Computed values

Compound & Space group & Case & Method & Remark & Result \\
\hline
Ni4Hf3 & R-3 & lattice parameters set to Ti3Ni4 values & GGA-PBE & - & D(E) averaged from about 0.4 eV below to about 0.4 eV above E_F 0.595 states/eV per atom \\
Ni9Pt2Fe & P4/mmm & +2% axial strain along [001] at fixed cross-section & GGA-PBE & - & D(E) averaged from about 0.4 eV below to about 0.4 eV above E_F 1.297 states/eV per atom; degree of spin polarisation around E_F -56.19 %; maximum spin magnetic moment on a single atom 2.932 Bohr magnetons; strain energy 3.540 meV per atom; uniaxial stress (tension positive) 5.141 GPa \\
Al8Cu2PtCo & C222 & - & GGA-PBEsol & - & D(E) averaged from about 0.4 eV below to about 0.4 eV above E_F 0.438 states/eV per atom \\
1T'-MoTe2 & - & uniaxial [010] strain of -0.5% & LDA & - & D(E) averaged from about 0.4 eV below to about 0.4 eV above E_F 0.359 states/eV per atom \\
Pd5Pt3Si8 & Cm & - & LDA & - & D(E) averaged from about 0.4 eV below to about 0.4 eV above E_F 0.263 states/eV per atom \\
MoVS4 & P-3m1 & +0.5% uniaxial strain along [1-100] & PBE+D3(BJ) & - & D(E) averaged from about 0.4 eV below to about 0.4 eV above E_F 0.273 states/eV per atom; degree of spin polarisation around E_F -18.66 %; maximum spin magnetic moment on a single atom 0.723 Bohr magnetons; strain energy 0.206 meV per atom; uniaxial stress (tension positive) 0.960 GPa \\
hexagonal Ta5Si3 & - & - & WC & doubtful: the average over energy may be far from the value at the Fermi level itself, and can even change the other way & D(E) averaged from about 0.4 eV below to about 0.4 eV above E_F 0.634 states/eV per atom \\
ordered VMoGe1.5Si2.5 & Amm2 & - & GGA-PBE & - & D(E) averaged from about 0.4 eV below to about 0.4 eV above E_F 0.359 states/eV per atom \\